| Crystal | Case | Method | Remark | Result |
|---|---|---|---|---|
| polar orthorhombic (Pca21) Hf0.5Zr0.5O2 with Ba on 3.12% of the cation sites and compensating vacancies on 1.56% of the O sites | clamped to the polar phase's (111) plane at +1% biaxial strain, in its own lowest orientation, one quasi-random Zr16Hf15BaO63 cell | r2SCAN+rVV10 | - | average effective coordination number of Ba 7.0; mean Ba bond length 2.604 Å; average effective coordination number of Hf 6.6; mean Hf bond length 2.134 Å; average effective coordination number of Zr 6.6; mean Zr bond length 2.148 Å |
| perovskite SrTiO3 with 4 Ba for Sr in 8 formula units | one quasi-random cell, (110) film at -2% biaxial strain, space group Ama2 | r2SCAN+rVV10 | not checked against measurements; for one orientation of the dopants | effective CN of Ba atoms 11.9; maximum atomic displacement of Ba relative to its ideal position 0.07 Å; mean titanium–ligand distance 1.943 Å; shortest Ti–ligand distance 1.864 Å; effective CN of Ti atoms 5.7; maximum atomic displacement of Ti relative to its ideal position 0.14 Å |